Compound; Symmetry; Case; Method; Remark; Result; measured
Sb replacing Si at the (110) twin boundary in NiSi with the MnP structure; -; X_Si substitutional at the GB, distance to GB plane 1.9 Å, one X atom per 0.68 nm²; r2SCAN; not checked against measurements; segregation energy from substitutional solution in the NiSi bulk (negative when the solute is bound) 0.04 eV; -
alpha-quartz GeO2; P3121; vacancy of Ge, in its lowest form at each charge; HSE06; "depends on the cell's size; not checked against measurements"; "variation in defect formation energy with Fermi level at the top of the valence band, charge state -2, isotropic volume change of -1.5% -119 meV; variation in defect formation energy with Fermi level at the top of the valence band, charge state -2, isotropic volume change of +1.5% 114 meV; E_form(ε_biax = -2%) − E_form(ε_biax = 0), (001) plane, q = -2, E_F = E_V -383 meV; E_form(ε_biax = +2%) − E_form(ε_biax = 0), (001) plane, q = -2, E_F = E_V 305 meV; E_form(ε = -1%) − E_form(ε = 0), uniaxial σ ∥ [100], q = -2, E_F = E_V, lowest-energy orientation -171 meV; E_form(ε = +1%) − E_form(ε = 0), uniaxial σ ∥ [100], q = -2, E_F = E_V, lowest-energy orientation -80 meV"; -
WO3(001) (monoclinic, clean surface); -; ordered monolayer of the amine C12H27N (R-NH2 → RNH2*, R = dodecyl), surface density 1.84 molecules per nm², 1 in each cell; BEEF-vdW on rev-vdW-DF2 geometries; not checked against measurements; reaction energy per molecule relative to the uncoated surface and gas-phase molecules (negative = favorable) -1.81 eV; -
Al2O3; R-3c; corundum-type, hydrostatic tensile loading; r2SCAN; past the first instability in r2SCAN; "deformation energy at mean linear strain ε_m = 10% 461.9 meV per atom; deformation energy at mean linear strain ε_m = 11% 543.4 meV per atom; deformation energy at mean linear strain ε_m = 12% 628.0 meV per atom; deformation energy at mean linear strain ε_m = 13% 713.6 meV per atom; deformation energy at mean linear strain ε_m = 14% 798.5 meV per atom"; -
lead–bismuth neutral-atom pair in isolation; -; lowest-energy state found, classical scattering from the repulsive branch, Pb incident on Bi at rest, as a function of laboratory energy; scalar-relativistic r²SCAN; not checked against measurements; "cross-section for nuclear stopping at an energy of 199 eV 642 eV Å²; cross-section for nuclear stopping at an energy of 597 eV 1290 eV Å²; cross-section for nuclear stopping at an energy of 1991 eV 2580 eV Å²; cross-section for nuclear stopping at an energy of 5974 eV 4420 eV Å²"; -
aqueous cleavage of the Si-Si bond of Si(OH)3-SiH2CH3 (a cluster model of carbon-doped silicon) by OH⁻; -; 3 additional explicit H₂O, etchant at 1 mol L⁻¹, associative reaction path; ωB97M-V/SMD//B3LYP-D4; "this method missed its lab check; B3LYP-D4 and ωB97M-V disagree, so the saddle may be misplaced"; "activation free energy at 25 °C (largest rise from the reactants or any earlier minimum) 47.2 kJ/mol; log10 of the reaction rate per bond in 1/s from the Eyring equation at 25 °C with 1 M etchant 4.5; log k_2 (Eyring, per bond, k_2 in M⁻¹ s⁻¹, 25 °C, infinite dilution) 6.1"; -
a-InGaZnO4; -; "Zn atom (bonded to 5 O; 2.44 Å from the defect) at interstitial H (charge +1; as a hydroxyl; nearest metals Zn at 2.4 Å, Zn at 2.5 Å, Zn at 2.5 Å, In at 2.7 Å and Ga at 2.9 Å)"; LAK on r²SCAN geometries; "such values missed their lab check; a learned potential made the glass"; ⁶⁷Zn C_Q 24.3 MHz; -
the first transition state in the aqueous cleavage of the Ge-Si bond of Ge(SiH3)(OH)2-SiH3 (a cluster model of SiGe) by HF2⁻; -; "4 further explicit waters, etchant at 1 mol/L, direct path with no adduct; at this point: Ge-F forms and Ge-Si breaks"; ωB97M-V/SMD//B3LYP-D4; -; "Wiberg bond index of the Ge–Si bond to the leaving group 0.07; IAO charge on the central Ge atom 1.33 e; IAO partial charge of the leaving silicon atom -0.29 e; forming-bond Ge–F Wiberg index 0.55"; -
chlorine–gallium neutral-atom pair in isolation; -; energy: CM frame, scattering: classical, potential: repulsive part, state: lowest found; scalar-relativistic ωB97M-V; not checked against measurements; "diffusion cross-section Q⁽¹⁾ at E = 100 eV 3.36 Å²; diffusion cross-section Q⁽¹⁾ at E = 300 eV 1.95 Å²; diffusion cross-section Q⁽¹⁾ at E = 1000 eV 1.01 Å²; diffusion cross-section Q⁽¹⁾ at E = 3000 eV 0.482 Å²"; -
CsCu4Se3; P4/mmm; r2SCAN-relaxed structure; r²SCAN + spin-orbit coupling + Boltzmann transport with a constant relaxation time; "the same calculation in r2SCAN missed its lab check on Hall coefficients for a constant mean free path; so anisotropic that a polycrystal's value can lie far from the mean"; "ordinary low-field Hall coefficient R_H for B ∥ a at 295 K (negative for electrons) 7.53 ×10⁻¹⁰ m³/C; 295 K low-field ordinary Hall coefficient (B along c, electrons negative, holes positive) 5.02 ×10⁻¹⁰ m³/C; directional mean of the ordinary Hall coefficient for ω_cτ ≪ 1 at 295 K (R_H < 0 for electrons) 6.70 ×10⁻¹⁰ m³/C"; -
ZnF2(110); -; top Zn atom (originally bonded to 5 F) carrying 1 py (py = pyridine), surface area of 1.65 nm² per cell; r²SCAN+rVV10; -; "Bader partial charge on the zinc atom 1.48 e; Q_Bader(ligands, total) 0.17 e; Zn atom outward displacement 0.23 Å; minimum bond length of the Zn atom to the surface 2.07 Å; number of remaining Zn–surface bonds 5"; -
AlN; -; manganese at the aluminum position; r²SCAN with HSE06 band edges; "less sure for a partly filled d or f shell; the host's gap may be too narrow; this method missed its lab check"; "(2+/+) charge transition level above the VBM 1.19 eV; (2+/+) charge transition level below the CBM 4.41 eV; (+/0) charge transition level above the VBM 1.81 eV; (+/0) charge transition level below the CBM 3.78 eV; (0/−) charge transition level above the VBM 2.69 eV; (0/−) charge transition level below the CBM 2.91 eV"; AlN (P63mc): defect level above the valence band = 2.6 eV (for Mn, deep acceptor, photoionization absorption bands)
entrance-channel complex of the gas-phase Al(CH3)2Cl + HCOOH → Al(HCOO)(CH3)2 + HCl protolysis; -; total electron spin 0; ωB97X-D3(BJ); -; "d(Al–Cl) for the bond broken by the reaction 2.22 Å; Mayer bond order of the Al–Cl bond broken in the reaction 0.83; d(H–O) for the bond broken by the reaction 1.01 Å; Mayer bond order of the H–O bond broken in the reaction 0.83; Al-O bond distance (bond that forms during the reaction) 1.94 Å; bond order (Mayer) of the Al–O bond formed on going from reactants to products 0.50"; -
Na2In; C2221; r2SCAN structure, axes a < c < b; PBEsol + Boltzmann transport with a constant mean free path; "the same calculation in r2SCAN missed its lab check; its Fermi surface is small, so slight doping could change this greatly"; "apparent charge-carrier density from the modulus of the mean Hall constant at 295 K 0.0583 ×10²² cm⁻³; Hall mobility per nm of mean free path at 295 K 6.24 cm²/Vs"; -
shorted FeCAP made of (001)-oriented Pca21 HfO2 and Ti(0001) electrodes; -; 8 cation planes thick, hcp Ti strained to fit the film, abrupt single-domain model, polarization counted from cubic fluorite, at the interface that the polarization points toward; r²SCAN+rVV10; "not checked against measurements; the film reconstructed here"; "areal density of contacts between oxygen in the film and titanium in the electrode 22.9 per nm²; minimum distance between O in the film and Ti in the electrode 2.04 Å; average O(film)–Ti(electrode) contact distance 2.12 Å; areal density of contacts between hafnium in the film and titanium in the electrode 26.7 per nm²; minimum distance between Hf in the film and Ti in the electrode 2.85 Å; average Hf(film)–Ti(electrode) contact distance 3.22 Å"; -
C_Si substitutional defect at the coincidence-site-lattice interface of Si-terminated CoSi2(111) and Ru(0001); -; most stable site, one solute atom per 0.86 nm², matched at 7:13 surface cells, rotated by 5.2°, Ru strained by 2% and 2%; r2SCAN; an idealized interface, with no sites tried inside the Ru; "shortest C-Co distance from the solute 1.92 Å; shortest C-Ru distance from the solute 1.95 Å; shortest C-Si distance from the solute 2.48 Å; net atomic charge of the C solute (Bader) -0.85 e; Voronoi polyhedral volume of the C solute atom 9.8 Å³"; -
the aqueous cleavage of the Si-N bond of Si(NH2)2F-NHSiH3 (a cluster model of silicon nitride) by HF with H3O⁺; -; 3 further explicit waters, etchant at 1 mol/L, its parts already together, associative path; LC-ωPBE-D3(BJ)/SMD//B3LYP-D4; this method missed its lab check; "Gibbs free energy of the fourth transition state (2 H transfers) relative to the separated reactants at 25 °C -94.5 kJ/mol; ΔG(INT4) vs. separated reactants (adduct, 25 °C) -148.0 kJ/mol; Gibbs energy at 25 °C of the fifth transition state, in which the silicon–nitrogen bond breaks, measured from the separate reactants -114.0 kJ/mol; ΔG of the product complex vs. separated reactants (25 °C) -160.2 kJ/mol"; -
gaseous SiCl3(NHtBu)⁺; -; doublet, cation of: (tert-butylamino)trichlorosilane; ωB97X-D3(BJ); -; zero-point vibrational energy (ZPVE) 3.937 eV; -
Si; -; aluminum–nickel complex (Al_Si–Ni_i), charge 0, spin 1/2, about Cs symmetry, nucleus: Ni with 5 Si at 2.31 to 2.38 Å and 1 Al at 2.36 Å, part of the defect and with the most spin; PBEsol on HSE06 geometries; "transition-metal guests' couplings missed their lab check; much of the isotropic part may be the PAW potential's error; the orbital term is left out, and may be large"; ⁶¹Ni isotropic hyperfine coupling constant a_iso 22.1 MHz; -
bare (110) face of molybdenum; -; "reaction Ru(EtCp)2 → Ru(EtCp)* + EtCp* (Ru(EtCp)2 = bis(ethylcyclopentadienyl)ruthenium) at a full inhibitor layer of butanethiol (bound by BuSH → C4H9S* + ½ H2; 5.9 per nm²), less one molecule per cell,, 1.54 nm² slab cell, gas phase at 10 Pa"; transition-state theory on r²SCAN+rVV10; "not checked against measurements; a product has no bond to the surface, and might desorb; from a constrained structure, not a true saddle; the inhibitors move aside, over an unknown barrier; the top may be a constrained point on the way into the layer; with estimated vibrations"; "log10(net TOF / s⁻¹) at 150 °C, without competing reactions -30.3; log10(net TOF / s⁻¹) at 250 °C, without competing reactions -24.8; log10(net TOF / s⁻¹) at 350 °C, without competing reactions -21.0"; -
m-HfO2; -; phosphorus at the oxygen position, O site surrounded by 3 Hf atoms averaging 2.08 Å away, m_tot(q = 0) = 1 μB, m_tot(q = -1) = 0 μB; HISS + one-dimensional multiphonon theory with HSE06 coupling; "one charge is never the lowest (negative U); such values missed their lab check badly, and real capture can be far faster"; direct nonradiative multiphonon electron capture cross section at T = 300 K, initial charge state 0 1.4e-21 cm²; -
gaseous Te(OH)2; -; name: dihydroxotellurium; binary-encounter-Bethe (BEB) theory on Hartree-Fock orbitals with an ωB97M-V threshold; not checked against measurements; "k_iz (Maxwellian, T_e = 2 eV) 4.3e-16 m³/s; k_iz (Maxwellian, T_e = 3 eV) 2.6e-15 m³/s; k_iz (Maxwellian, T_e = 5 eV) 1.3e-14 m³/s; k_iz (Maxwellian, T_e = 10 eV) 6e-14 m³/s"; -
reactant complex of the gas-phase reaction Al(CH3CH(CH3)O)(CH3)2 + B(OH)(OSiH3)2 → Al(OB(OSiH3)2)(CH3CH(CH3)O)(CH3) + CH4; -; "singlet; second reactant: a molecular model of boron's hydroxyl; surface modeled: silica"; r²SCAN-D4//ωB97X-D3(BJ); not checked against measurements; H − H(separated reactants) at 298 K -122.4 kJ/mol; -
CH2NH/NbSi2(10-12) (Si-terminated); -; -; detailed balance with unit sticking on rev-vdW-DF2; this method missed its lab check on binding energies; "log10 of the desorption rate constant in s⁻¹ at 200 °C -1.7; log10 of the desorption rate constant in s⁻¹ at 300 °C 1.7; log10 of the desorption rate constant in s⁻¹ at 400 °C 4.1"; -
(Be, Hf)-codoped w-AlN with Be on 4.17% and Hf on 4.17% of cation sites; -; σ = 0, Al44Be2Hf2N48 SQS (one configuration), homogeneous P reversal, wurtzite → h-BN-like → inverted wurtzite; PBEsol; "the same calculation in r2SCAN+rVV10 missed its lab check; real films switch at far lower fields"; "intrinsic E_c from the steepest slope of the path (forward) 23.2 MV/cm; intrinsic coercive field from the maximum slope of the switching path, backward 23.1 MV/cm"; -
gas-phase dissociative electron attachment e⁻ + Ru(acac)2(CO) → Ru(acac)(CO) + acac⁻; -; acac: acetylacetonato; r²SCAN-D4//ωB97X-D3(BJ); not checked against measurements; 0 K thermochemical threshold energy 1.17 eV; -
reaction Mo((CH3)3CN)2(N(CH3)2)(NH3)* → Mo((CH3)3CN)2(N(CH3)2)* + NH3* on Mo/N-terminated β-Mo2N(001); -; -; RPBE//rev-vdW-DF2; "this method puts whole depositions too far uphill; the program warned about an electronic state"; energy of reaction with all species adsorbed separately -0.83 eV; -
a-InGaZnO (In:Ga:Zn = 3:1:2); -; "Zn atom (bonded to 4 O; 2.53 Å from the defect) at interstitial H (charge -1; as H on metal; nearest metals Zn at 1.8 Å, In at 1.9 Å, Zn at 2.5 Å, In at 2.7 Å and Ga at 3.3 Å)"; r2SCAN; "such values missed their lab check; a learned potential made the glass; usually not the lowest form at this charge; includes a lasting rearrangement of the glass"; "⁶⁷Zn C_Q 21.3 MHz; EFG tensor asymmetry 0.64"; -
Ru2Al3; I4/mmm; r2SCAN-relaxed structure; HSE06; -; "ballistic-limit conductance per cross-sectional area, current crossing the (001) plane 0.289 ×10¹⁵ S/m²; ballistic-limit conductance per cross-sectional area, current crossing the (100) plane 0.483 ×10¹⁵ S/m²; ballistic-limit conductance per cross-sectional area, current crossing the (110) plane 0.505 ×10¹⁵ S/m²; ballistic-limit conductance per cross-sectional area, current crossing the (101) plane 0.476 ×10¹⁵ S/m²; ballistic-limit conductance per cross-sectional area, current crossing the (111) plane 0.502 ×10¹⁵ S/m²"; -
a-InGaO (In:Ga = 1:1); -; hydroxyl's O at interstitial H (charge +1); r²SCAN with a full core hole; "such values missed their lab check; a learned potential made the glass; some sites include a lasting rearrangement of the glass"; "site-averaged O K-edge XANES onset energy (3 sites with 3 In nearest neighbors, 0.25 Mb cross-section criterion, 1 eV broadening, energy scale aligned with the measured ZnO peak) 533.37 eV; onset energy of oxygen K-shell absorption (0.25 Mb crossing, 1 eV spectral broadening, calibrated with the measured ZnO peak, average of the 4 atoms with bonds to 1 In and 1 Ga) 533.09 eV; intensity-weighted mean energy of O K-edge absorption in the 528–548 eV range, averaged over 16 sites, with spectra broadened by 1 eV and calibrated to the measured peak of ZnO 539.49 eV; centre of gravity of the oxygen K-edge X-ray absorption from 528 to 548 eV, with 1 eV broadening and the energy scale set by the measured ZnO peak, smallest of 16 site values 538.89 eV; O K-edge XANES centroid energy (max. of 16 sites, range 528–548 eV, broadening 1 eV, calibrated to the expt. ZnO peak) 539.79 eV; 1-sigma spread of the intensity-weighted mean energy of the O K-edge absorption over 16 sites 0.29 eV"; -
single W atom on free-standing ML 1H-WS2 with an in-plane S divacancy, both vacancies in the top face at adjacent sites; -; -; r²SCAN+rVV10; this method missed its lab check; "binding energy at the most stable site, relative to the free atom (positive = bound) 5.37 eV; E_TS (through-sheet penetration, free atom = 0) -2.00 eV; lowest-energy-site energy with respect to bulk tungsten 2.99 eV; ΔE_TS for passing through the sheet (ref. bulk W) 6.36 eV; energy of the most strongly bound site measured from the adatom state on the pristine sheet -3.94 eV; energy of the penetration transition state referenced to the adatom on the pristine sheet -0.58 eV"; -
gas-phase reaction Ru(chd)(CO)2 + C6H5OH → RuH(OC6H5)(chd)(CO)2; -; "second reactant: a molecular model of a phenolic hydroxyl; surface modeled: an oxidised carbon mask, or a resist; chd: 1,3-cyclohexadiene"; ωB97X-D3(BJ); -; "r_H–O (broken bond, product geometry) 2.96 Å; Mayer bond order (MBO) of the cleaved H–O bond in the product 0.00; d(Ru–H) of the new bond in the product 1.55 Å; Mayer bond order between the newly bonded Ru and H atoms in the product 0.92; d(Ru–O) of the new bond in the product 1.98 Å; Mayer bond order between the newly bonded Ru and O atoms in the product 0.55"; -